Calculations on Ba4NiPtAu2 [Pmm2] with isotropic Eliashberg theory in r2SCAN yield a r2SCAN-based critical temperature within the isotropic Migdal–Eliashberg formalism of 0.0 K.